Within r2SCAN meta-GGA, Au11 Sn1 Sr1 (C2/m) is found to have a mass per unit volume of 15.24 g/cm³, a ΔE vs. competing phases of 35 meV/atom, a crystal binding energy relative to isolated atoms of 3.46 eV atom⁻¹ and a DOS at the Fermi level of 0.27 per eV per atom.

Within HSEsol, Cd3 Mg12 Pb1 Te16 (I-43m) is found to have a V/N of 34.0 Å³ per atom.